First-principles data

Calculations on V_P^0 (site 6 of 8) in AlGa6InP8 (P1) (32-site supercell, all Δμ = 0 relative to the elemental phases) with MACE-MPA-0 (machine-learned potential) yield a formation enthalpy of 1.5 eV.
Calculations on Ag_i^0 in AgPt2Mg4 (R-3m) (28-site supercell, all Δμ = 0 relative to the elemental phases) with DFT (PBEsol) yield a formation enthalpy of -0.2 eV.
With PET-OMAD-S (machine-learned potential), we obtain for a neutral W-on-Nb antisite in NbW7 (R-3m) (32-atom cell, Nb-rich) a formation enthalpy of 0.2 eV.
Calculations on a neutral Sb interstitial in Sn4Sb3Te (Cmmm) (32-atom cell, from the pure elements) with PET-MAD-S 1.6 (machine-learned potential) yield a formation enthalpy of 1.7 eV.
Calculations on a neutral Te-on-Hg antisite (site 3 of 3) in MgCd3Hg3Te7 (Cm) (42-atom cell, from the pure elements) with DFT-LDA (remark: doubtful: it includes the strain energy of another functional's geometry) yield a formation enthalpy of 1.6 eV.
With r2SCAN+rVV10, we obtain for a neutral W-on-Mo antisite (site 1 of 2) in WMoS2Te2 (Pm) (24-atom cell, from the pure elements) a formation enthalpy of 0.5 eV.
Calculations on V_Sb^0 in IrLaSb (P31m) (27-site supercell, all Δμ = 0 relative to the elemental phases) with r2SCAN meta-GGA yield a formation enthalpy of 1.3 eV.
With HSE06 hybrid DFT, we obtain for H_i^0 in AsP3 (R3) (in the arsenic-rich limit, using a cell of 36 atoms) (remark: doubtful: it includes the strain energy of another functional's geometry) a formation enthalpy of 1.1 eV.
Calculations on a neutral Fe-on-Ta antisite in K3Ta2FeO9 (P-3m1) (30-atom cell, from the pure elements) with r2SCAN meta-GGA yield a formation enthalpy of 8.3 eV.
Calculations on V_Te^0 (site 1 of 2) in La6GeP2Te3 (P-1) (36-site supercell, all Δμ = 0 relative to the elemental phases) with PET-MAD-S 1.6 (machine-learned potential) yield a formation enthalpy of 4.4 eV.
Calculations on B_Ni^0 (12-fold site) in Ni6BSi2 (P31m) (27-site supercell, all Δμ = 0 relative to the elemental phases) with DFT (PBEsol) yield a formation enthalpy of 1.5 eV.
Calculations on Pd_Pt^0 in PdPt (P-6m2) (in the platinum-rich limit, using a cell of 36 atoms) with r2SCAN+rVV10 (remark: doubtful: it includes the strain energy of another functional's geometry) yield a formation enthalpy of 0.0 eV.
With PET-OMAD-S (machine-learned potential), we obtain for a neutral Mg vacancy in CaMg4Sn3 (P4/mmm) (32-atom cell, from the pure elements) a formation enthalpy of 0.7 eV.
Calculations on a neutral Cd-on-Te antisite (next to 2 Cd and 4 Pb) in PbCdSTe (Pmm2) (32-atom cell, from the pure elements) with HSE06 hybrid DFT (remark: doubtful: it includes the strain energy of another functional's geometry) yield a formation enthalpy of 1.6 eV.
With MACE-MPA-0 (machine-learned potential), we obtain for v_V^0 (site 1 of 2) in TaHfVC3 (P3m1) (48-site supercell, all Δμ = 0 relative to the elemental phases) a formation enthalpy of 5.1 eV.
With HSE06 hybrid DFT, we obtain for Au_Mg^0 in AlAu5Mg (P4/mmm) (28-site supercell, all Δμ = 0 relative to the elemental phases) (remark: doubtful: it includes the strain energy of another functional's geometry) a formation enthalpy of 1.7 eV.